First-principles data

Task: estimate the r2SCAN result for a thin (10-11)-oriented layer of Zr2Mg (film thickness ~14 Å).
Answer: work function φ 3.74 eV

Task: estimate the LDA result for a thin (0001)-oriented layer of MnCr2 (approximately 12 Å thick, {111} in cubic notation, with tungsten replacing the outermost chromium) (remark: doubtful).
Answer: work function φ 4.09 eV